Simulation summary

## VBC in Cmcm
r²SCAN results
formation energy per atom: -0.15 eV/atom

## Cs2LiScI6 in R-3m
r2SCAN+rVV10 results
formation energy per atom: -1.60 eV/atom

## Cs2Sn2O3 in R-3m
r2SCAN+rVV10 results
formation energy per atom: -1.61 eV/atom

## La4Ni4O11 in C2/c
r2SCAN+U results
formation energy per atom: -2.52 eV/atom

## KMnCl3 in Pnma
r2SCAN+U+rVV10 results
formation energy per atom: -1.92 eV/atom
expt.: KMnCl3 (phase not stated): formation enthalpy -223.4 kcal/mol (298 K, solution calorimetry)

## Co3Fe6Ga3O16 in Pm
r2SCAN+U results
formation energy per atom: -1.73 eV/atom

## SrIBr in P-62m
r2SCAN+rVV10 results
formation energy per atom: -2.20 eV/atom

## Tl2PbSnS4 in I-42m
r2SCAN+rVV10 results
formation energy per atom: -0.51 eV/atom